DFT results

formula & case & method & remark & O–H bond length [angstrom] & O–Si bond length [angstrom] & surface–adsorbate O–Hf bond length [angstrom] \\
\hline
α-cristobalite SiO$_{2}$(101) surface with 4.9 single silanol groups per nm² & surface O atom (bonded to H and Si, and to Hf of the adsorbate; level with the adsorbate-free surface's top heavy atom) beside the adsorbed product of the step Hf-O-H* + SiH(NMe2)3 → Hf-O-SiH(NMe2)2* + HNMe2 (earlier: HfCl4 binds at O-H and loses Cl as HCl, then H2O replaces the grafted group's Cl with OH, releasing HCl (three times)), 0.61 nm⁻² coverage & r2SCAN+rVV10 & the product may have lower forms & 0.97 & 1.67 & 2.39 \\